{"formula": "4H-SiC", "sg": "P6₃mc, hexagonal", "case": "substitutional calcium impurity at the silicon site (CaSi), 4H polytype, charge -1, spin 1/2, on the quasi-cubic site of Si, about Cs symmetry, nucleus: C with 3 Si at 1.80 to 1.81 Å and 1 Ca at 2.23 Å, 3.76 Å from the atom with the most spin, mean of 2 alike", "xc": "r2SCAN on HSE06 geometries", "remark": "in a test radical the isotropic part was over 25% off the all-electron value", "carbon-13 contact hyperfine coupling [MHz]": 5.44, "dipolar ¹³C hyperfine coupling constant T (A∥ = a_iso + 2T) [MHz]": 4.90}
{"formula": "diamond (C)", "case": "sulfur on a lattice site adjacent to germanium on a lattice site (SC–GeC), charge -1, spin 1/2, about Cs symmetry, nucleus: C with 4 C at 1.50 to 1.58 Å, 1.5 Å from the atom with the most spin", "xc": "DD-PBE0 on HSE06 geometries", "carbon-13 contact hyperfine coupling [MHz]": 52.7, "dipolar ¹³C hyperfine coupling constant T (A∥ = a_iso + 2T) [MHz]": 1.08, "local spin population from Voronoi analysis [electrons]": 0.009}
{"formula": "diamond-cubic Ge", "case": "interstitial hydrogen atom adjacent to carbon on a lattice site (Hᵢ–C_Ge), at the measured lattice, charge 0, spin 1/2, about C3v symmetry, nucleus: C with 1 H at 1.11 Å and 3 Ge at 2.05 to 2.06 Å, part of the defect, 3.28 Å from the atom with the most spin", "xc": "HSE", "carbon-13 contact hyperfine coupling [MHz]": 84.0, "dipolar ¹³C hyperfine coupling constant T (A∥ = a_iso + 2T) [MHz]": 7.38, "local spin population from Voronoi analysis [electrons]": 0.067, "s-orbital spin population in the atom's PAW sphere [electrons]": 0.012, "integrated p spin density inside the atomic PAW sphere [electrons]": 0.042}
{"formula": "α-Al2O3", "sg": "R-3c", "case": "C on Al's site next to Si on Al's site, charge -1, spin 1/2, about C1 symmetry, nucleus: C with 2 O at 1.41 to 1.43 Å and 1 Si at 1.79 Å, part of the defect and with the most spin", "xc": "DD-PBE0 on HSE06 geometries", "carbon-13 contact hyperfine coupling [MHz]": 462, "dipolar ¹³C hyperfine coupling constant T (A∥ = a_iso + 2T) [MHz]": 78.1, "local spin population from Voronoi analysis [electrons]": 0.719}